Q: What does HSE06 give for LuPb (I4<sub>1</sub>/amd, No. 141)?
A: The DOS within ~0.2 eV of E<sub>F</sub> is 0.253 states/eV per atom and the mean magnitude of the group velocity on the Fermi surface is 5.995 10⁵ m/s.

Task: estimate the SOGGA11-X result for ScBiS3 (P-1) (P-1 order with 75% unlike pairs) (remark: doubtful: it includes the strain energy of another functional's geometry).
Answer: relative energy vs. P21/m ordering 70.65 meV per atom

Task: estimate the HSE06 result for antipolar orthorhombic zirconium(IV) oxide (strained +3% in shear between [010] and [001]).
Answer: calculated bandgap 5.39 eV
Experiment gives ZrO2 (phase not stated) a band gap of 5.8 eV (gate oxide).

Q: What does PBEsol give for AuIn2AsS2 (I-4m2)?
A: The enthalpy of formation is -0.23 eV per atom.

Q: What does TASK give for B1 aluminium nitride ([001] axis strained uniaxially by -0.75%)?
A: The direction-averaged hole mass m<sub>h</sub> (harmonic mean) is 0.616 m_e.

Q: What does PBEsol give for Sc<sub>2</sub>Al<sub>3</sub>BN<sub>6</sub> (R3, No. 146) (under biaxial strain of +1% in the (0001) plane)?
A: The conduction-band effective mass is 1.51 m_e.

Q: What does HSE06 give for Mg<sub>2</sub>CdHg<sub>2</sub>Te<sub>5</sub> (C2, No. 5)?
A: The crystal density is 5.745 g/cm3 and the avg. NN distance r<sub>NN</sub> is 2.815 Å.

Q: What does MS-PBEl give for V<sub>6</sub>MnRu (P4/mmm, No. 123)?
A: The calculated bandgap is 0.00 eV.

Q: What does LDA give for TiVPtS6 (Cm)?
A: The largest single-site spin moment (m<sub>max</sub>) is 0.863 μ_B.

Q: What does PBEsol give for BaSr2CaZr2Ti2O12 (R3m)?
A: The cell volume per atom is 13.1 Å³/atom.

Q: What does PBEsol give for A15 Cr<sub>3</sub>Pt (at a pressure of 2.5 GPa)?
A: The DOS within ~0.2 eV of E<sub>F</sub> is 1.398 states/eV per atom.

Q: What does r2SCAN give for Al<sub>6</sub>SbAs<sub>5</sub> (R3, No. 146)?
A: The cell volume per atom is 23.9 Å³/atom.

Task: estimate the r2SCAN result for CaYCo2Si (Imm2).
Answer: Debye temperature from elastic constants 335.6 K

Q: What does r2SCAN give for CoRuAgCu (Pmm2)?
A: The cell volume per atom is 13.6 Å³/atom.

Q: What does DD-r²SCANH give for InGa2Al3As6 (P3m1) (-1.6% uniaxial strain along [11-20])?
A: The calculated bandgap is 1.40 eV.

Q: What does r2SCAN give for Cs2RbFeF6 (I4/m) (spins alternating (101) planes)?
A: The calculated bandgap is 2.84 eV.